{"compound": "methylated amorphous SiO2 (a model of SiOCH), with 2.8 Si-CH3 and 1.4 OH per nm²", "system": "dicarbonyl(cyclopentadienyl)(ethyl)ruthenium adsorbed, 1.45 nm² cell, gas at 10 Pa", "method": "transition-state theory on optB88-vdW//r²SCAN+rVV10", "remark": "not checked against measurements; one patch of a glass that a learned potential made; the slab may have a lower form", "log10 of the equilibrium fractional coverage of the molecular (non-dissociated) precursor state at 250 °C, ignoring its reactions": -5.8}
{"compound": "clean ruthenium (0001) surface", "system": "HfCl4 adsorbed on a full inhibitor layer of benzaldehyde (bound by benzaldehyde → C7H5O* + ½ H2; 2.5 per nm²), 10 Pa gas pressure, 1.57 nm² cell", "method": "transition-state theory on optB88-vdW//r²SCAN+rVV10", "remark": "not checked against measurements; the inhibitors move aside, over an unknown barrier; with estimated vibrations", "log10 of the equilibrium fractional coverage of the molecular (non-dissociated) precursor state at 250 °C, ignoring its reactions": -2.3}